HSE06 predicts that Pca2₁ HfO2 with 6.25% Ce on the cation sites (stress-free, one quasi-random Hf30Ce2O64 cell, single domain, axis 1 the long one and 3 along the polarization as counted from fluorite) (remark: not checked against measurements) has an elastic constant C11 of 366 GPa, an elastic constant C22 of 415 GPa, an elastic constant C33 of 407 GPa, an elastic constant C23 of 136 GPa, an elastic constant C13 of 107 GPa and an elastic constant C12 of 143 GPa.
transition-state theory on ωB97M-V//r²SCAN+rVV10 gives the reaction iPrOH → OiPr* + H* (by O-H scission, opening one of the surface's Si-N bonds; iPrOH = isopropanol) on amorphous Si3N4 with 4.3 NH2 and 4.3 NH per nm² (1.16 nm² cell, gas at 10 Pa) (remark: r2SCAN+rVV10 missed its lab check on sticking probabilities; its edge-sharing tetrahedra may be unusually reactive; one patch of a glass that a learned potential made; the product can fall back, so it assumes a further step that takes 1 s; the slab has a lower form) a lg(r_net / s⁻¹) per site, competing pathways excluded, T = 150 °C of -7.2, a lg(r_net / s⁻¹) per site, competing pathways excluded, T = 250 °C of -6.0, a lg(r_net / s⁻¹) per site, competing pathways excluded, T = 350 °C of -5.3 and a lg(r_net / s⁻¹) per site, competing pathways excluded, T = 450 °C of -5.8.
r2SCAN predicts that an In atom (bonded to 6 O; to 5 O without the defect; 3.97 Å from the defect) at an O vacancy (charge +2; the missing O was bonded to 2 In and 2 Zn; nearest metals Zn at 2.2 Å, In at 2.4 Å, In at 2.5 Å, Zn at 2.7 Å and Ga at 3.4 Å) in amorphous In-Ga-Zn oxide (In:Ga:Zn = 3:1:1) (remark: not checked against measurements; a learned potential made the glass; without the cell's charged background, about 0.2 eV higher per unit of positive charge; with the core hole its sign may differ) has an initial-state chemical shift of the In 1s binding energy from its mean in the defect-free film of 0.47 eV and an initial-state In 1s core-level shift (CLS) from the same atom's binding energy in the pristine structure of 0.03 eV.
r²SCAN+rVV10 on rescaled PBEsol geometries gives the ledge along [-12-10] on the (10-10)-oriented surface of ruthenium (P63/mmc, no. 194) (unreconstructed, terrace ending in a close pair of planes, one layer high, from the vicinal (20-21) surface with terraces 8.5 Å wide, lowest-energy edge termination in PBEsol, whose least coordinated atom is Ru with 8 neighbours) (remark: this method missed its lab check) an E_step per period along the step of 296 meV and an E_step per unit length of 109.8 meV/Å.
TASK on r²SCAN geometries gives monoclinic β-Ga2O3 (C2/m) with 1.67% of the Ga atoms replaced by Sn (6.3×10²⁰ cm⁻³) (periodic array of neutral dopants, site beside 6 O, at the undoped r2SCAN lattice, site symmetry m, no spin-orbit coupling) (remark: not checked against measurements) an energy shift of the top of the valence band on doping, with the cores of the host atoms lined up of -0.026 eV, a VBM spectral weight of 98 %, a Sn character at the top of the valence band of 0.0 %, a change in CBM energy due to doping, with the host atom cores as reference of -0.100 eV, an unfolded weight at the conduction band edge E_c of 98 % and a fraction of the conduction band edge state on tin of 2.8 %.
PBE0-D3(BJ)//ωB97X-D3(BJ) gives the gas-phase dissociation nBuSH → nBu + SH (parent molecule: 1-butanethiol) (remark: not checked against measurements) an energy required to break the bond at T = 0 K of 3.08 eV.
rev-vdW-DF2 predicts that the reaction AlH2(hfac)* → AlH2* + hfac* on Al-terminated θ-CuAl2(001) (hfac: hexafluoroacetylacetonate) (remark: this method puts whole depositions too far uphill; the surface itself rearranges) has a Δ_rE for separately adsorbed species of -0.14 eV.
HSE06+D3(BJ)//r²SCAN+rVV10 gives Mn_2 cluster on α-cristobalite SiO2(101) with 4.9 single silanols per nm² (lowest form found, unreacted with the surface) (remark: the same calculation in r2SCAN+rVV10 missed its lab check; the program warned about an electronic state) an energy gain per atom on clustering of isolated adatoms (positive if clustering is favourable) of -0.06 eV, a single-atom removal energy, referenced to an isolated adatom on the surface of -0.12 eV and an E_b = (E_slab + n E_atom − E_cluster/slab)/n of 0.40 eV.
TASK predicts that N_C near the 4H-SiC(11-20)/SiO2 interface (2.4 Å into the 4H-SiC from interface 1) (remark: one site in one model; shallow levels aren't counted) has a thermodynamically stable charge state with E_F at the 4H-SiC valence band maximum of 1 e and a stable charge state at the CBM of 4H-SiC of -1 e.
DLPNO-CCSD(T)/CBS//B3LYP-D4 plus ωB97M-V/SMD solvation gives Si–C bond cleavage by HF in the low-k organosilicate cluster model SiF3-CH3 in aqueous solution (2 further explicit waters, etchant at 1 mol/L, associative path) (remark: this method missed its lab check) a Gibbs free energy of the reactant complex relative to the separated reactants at 25 °C of 32.1 kJ/mol, a ΔG‡(TS1) vs. separated reactants (Si–F formation + H transfer, 25 °C) of 51.6 kJ/mol, a relative Gibbs energy of the intermediate adduct (25 °C, separated reactants taken as zero) of 45.8 kJ/mol, a Gibbs energy of the second transition state relative to the separated reactants (Si-O forms, Si-C breaks and 2 H transfers, 25 °C) of 153.4 kJ/mol and a Gibbs free energy of the product complex relative to the separated reactants at 25 °C of -61.6 kJ/mol.
rev-vdW-DF2 predicts that the elementary step SiH2Br2* + * → SiH2Br* + Br* on tetragonal MoSi2(112) with Si termination has a Br–Si distance in the transition state, breaking bond of 2.42 Å, a ν_imag of the transition state (magnitude, slab frozen) of 110 cm-1, a net Bader charge on the adsorbate in the activated complex of -0.13 e and a ZPE correction to E_a,fwd of -0.03 eV.
HSE06 (relaxed in HSE06) predicts that nitrogen incorporated in place of oxygen in an amorphous In-Zn-O network (In-to-Zn ratio of 2 to 1) (at an O site originally bonded to Zn at 2.07 Å, Zn at 2.10 Å, In at 2.17 Å, In at 2.32 Å) (remark: a learned potential made the glass; not checked against measurements, and a related check on crystals missed; the RPA puts such levels lower in energy; one site in one model) has a (+/−) level's depth below the conduction band minimum of 0.41 eV.
harmonic transition-state theory on optB88-vdW//rev-vdW-DF2 predicts that the surface reaction CH3CH(CH)CH3* → CH3CH(C)CH3* + H* on the Al-terminated γ-TiAl(110) surface (remark: the same calculation in rev-vdW-DF2 missed its lab check on barriers) has a log10 of the forward rate coefficient in s⁻¹ at 200 °C of 10.1, a log10 of the forward rate coefficient in s⁻¹ at 300 °C of 10.6, a log10 of the forward rate coefficient in s⁻¹ at 400 °C of 11.1 and a log10 of the backward rate constant in site⁻¹ s⁻¹ at 300 °C and unit coverages of 5.7.
RPBE ΔSCF on r²SCAN+rVV10 geometries gives a C atom (bonded to 3 H and O) of intact adsorbed MeOH on clean Si-Co-Si trilayer-terminated CoSi2(111) (coverage 0.91 per nm²) (remark: not checked against measurements) a core-level C 1s binding-energy shift (relative to C bonded to 3 H and O in gaseous MeOH, after adding the adsorbate-free surface's work function) of -0.71 eV.
HSE06 on r²SCAN geometries gives an O atom (bonded to 3 In and 1 Zn; 3.50 Å from the defect) at interstitial H (charge -1; as a hydroxyl; nearest metals Zn at 2.5 Å, In at 2.6 Å, In at 2.7 Å, Zn at 2.8 Å and In at 2.8 Å) in amorphous indium-zinc oxide (1:1 In:Zn) (remark: such values missed their lab check; a learned potential made the glass; it may ionize in a larger cell; metals trap two of the electrons, and in HSE06 such forms are almost never as stable as charge +1; includes a lasting rearrangement of the glass) a ¹⁷O quadrupolar coupling constant C_Q of -3.15 MHz.
LAK on r²SCAN geometries predicts that an O atom (bonded to 2 Ga and 1 Zn; 2.98 Å from the defect) at interstitial H (charge -1; as a hydroxyl; nearest metals Ga at 2.4 Å, Zn at 2.4 Å, Ga at 2.7 Å, Ga at 2.8 Å and Ga at 2.8 Å) in amorphous gallium-zinc oxide (1:1 Ga:Zn) (remark: such values missed their lab check; a learned potential made the glass; metals trap two of the electrons, and in HSE06 such forms are almost never as stable as charge +1; includes a lasting rearrangement of the glass) has a ¹⁷O quadrupolar coupling constant C_Q of 5.40 MHz.
r2SCAN gives missing oxygen atom in amorphous Ga-Zn oxide with an Ga-to-Zn atomic ratio of 5:1 (174-atom sample no. 3) (remark: a learned potential made the glass; not checked against measurements; the RPA puts such levels lower in energy; corrected for the glass's own relaxation) a defect level +2/0 below E_C (positive = below the CBM), with each charge state at its minimum-energy site of 0.04 eV.
PBEsol ΔSCF on HSE06 geometries gives an O atom (bonded to 3 Al at 1.78 to 2.00 Å; 6.4 Å from the defect's centre; 5.0 Å into the amorphous Al2O3 from the interface at the Ga face (0001) of Al0.25Ga0.75N) at an O vacancy (charge +1; spin moment 1 μB; 3.2 Å into the amorphous Al2O3 from the interface at the N face (000-1) of Al0.25Ga0.75N) in a stack of Al2O3/Al0.25Ga0.75N(0001) (remark: atoms' shifts narrowly missed their lab check; one small model of the interface; the glass has partly ordered) an O 1s initial-state shift referenced to the same atom without the defect of 0.22 eV and a ΔE_B^final(O 1s), screening term only, vs. the same atom without the defect of -0.02 eV.
PBEsol predicts that Y2Ni3Si5 (Ibam, no. 72) (r2SCAN structure, axes c < a < b) has a ⟨v_F⟩ of 5.21 ×10⁵ m/s.
PBEsol gives the (22-43) twin interface in WC with the WC-type structure (remark: not checked against measurements) an ideal work of separation of 4.78 J m-2.
RPBE gives the Al vacancy on Al-terminated L12 Al3Lu(110) (ideal cut, lowest-energy termination) (remark: the same calculation in r2SCAN missed its lab check on pure metals' adatoms; a lower path may exist; this ideal face wouldn't be stable in equilibrium) an energy barrier to migration at right angles to [001] of 1.43 eV and a total activation energy of diffusion (E_form + E_mig), direction perpendicular to [001], stoichiometric crystal at 300 °C of 1.59 eV.
G0W0 from r²SCAN + r²SCAN relaxation energies gives Bi at the Hf position (Bi_Hf) in hafnia (P42/nmc, no. 137) (remark: spin-orbit coupling matters here, and is left out; the host's gap may be too narrow; not converged with the cell's size; not checked against measurements) a (+/−) level relative to the valence band maximum of 2.04 eV.
transition-state theory on r²SCAN+rVV10 predicts that the reaction PH2* → PH* + H* (decomposition of an adsorbed fragment; the group's H moves to a surface Ge atom that is two bonds from its site, and its P atom bonds to a surface Ge atom that is two bonds from its site) at the two atoms of one dimer (Ge-PH2 and Ge-H) on otherwise clean Ge(001)-2×1 at ε∥ = −1.5% (2.48 nm² cell) (remark: this method missed its lab check on barriers; a state with two lone dangling bonds may have a lower, spin-polarized form; its electronic state is in doubt; the path was followed in a higher electronic state) has a log10 k (k in s⁻¹) at 300 °C of 1.0, a log10 k (k in s⁻¹) at 400 °C of 2.8 and a log10 k (k in s⁻¹) at 500 °C of 4.2.
r2SCAN predicts that the I2 stacking fault on (0001) in a random hcp Ru0.917Ti0.083 alloy (without segregation) (remark: rough) has a normal expansion of the fault of 0.07 Å.